Simulation summary

DFT (r2SCAN) run on VSrO₃Cl [Pnma] finished: hole eff. mass (b direction) = 1.1 mₑ, c-axis hole mass m_h,c = 16 mₑ, effective mass of holes in the a direction = 38 mₑ
DFT (r2SCAN) run on Zn₃AgCu₂ [P4/mmm] finished: volume-specific absorption cross-section σ_abs/V of a small sphere in H₂O (400–700 nm) = 25 μm²/μm³, volume-specific absorption cross-section σ_abs/V of a small sphere in H₂O (700–1350 nm) = 0.55 μm²/μm³
r2SCAN+U run on MnS3O9 [Cc] finished: volume per atom = 14.7 Å^3/atom
DFT (r2SCAN) run on In₃ZnSr [I4mm] finished: closest Zn–In contact distance = 2.62 angstrom, closest Sr–Zn contact distance = 3.52 angstrom
r2SCAN+rVV10 run on K2UZr2Se6 [C2/m] finished: closest Zr–Se contact distance = 2.73 angstrom, closest U–Se contact distance = 2.88 angstrom, closest K–Se contact distance = 3.21 angstrom
DFT (r2SCAN) run on Ta5NbMo6 [Immm] finished: N(E_F) with SOC = 0.57 per eV per atom
r2SCAN + spin-orbit coupling run on ZrK₂I₂Cl₄ [I4/mmm] finished: spin splitting ΔE_VB = 0.00 meV, α (VB spin splitting) = 0.00 eV Å, magnitude of the conduction-band spin splitting = 0.00 meV, conduction-band spin-splitting coefficient α = 0.00 eV Å
r2SCAN+U run on Ba2CuOsO6 [I4/mmm] finished: absorptive part of the interband relative permittivity at 3 eV = 6.1, absorptive part of the interband relative permittivity at 5 eV = 1.3
DFT (r2SCAN) run on GaTaTiN [P6̄m2] finished: formation energy per atom = -1.03 eV/atom
DFT (r2SCAN) run on Ir₂Zr₂Mg [Immm] finished: resistivity–mean free path product along the worst axis = 18.6 ×10⁻¹⁶ Ω m²
DFT (r2SCAN) run on Zn₃Pt₂Zr [P6/mmm] finished: absorptive part of the interband relative permittivity at 3 eV = 10, absorptive part of the interband relative permittivity at 5 eV = 9.3
DFT (r2SCAN) run on Al₂Ni₆Dy₃ [Im3̄m] finished: principal EFG component V_zz at the Ni site = -2.95 ×10²¹ V/m², quadrupole asymmetry parameter for nickel = 0.12, magnitude of C_Q(Ni) = 11.6 MHz, highest nuclear quadrupole resonance frequency of nickel = 5.80 MHz, principal EFG component V_zz at the Al site = 2.04 ×10²¹ V/m², quadrupole asymmetry parameter for aluminum = 0.00